Ba2MnMoO6 (space group Fm-3m), +1.5% biaxial strain in the (001) plane by MACE-MPA-0+D3(BJ) (machine-learned potential) => energy relative to the unstrained cell 3.236 meV/atom, mean in-plane stress, positive in tension 2.422 GPa
rhombohedral FeCo5O8 (space group R-3m) by PBE+U => volume 10.0 Å³ per atom